First-principles data

compound; symmetry; method; E_form [eV/atom]
CoNi4 intermetallic; No. 87; LDA; 0.00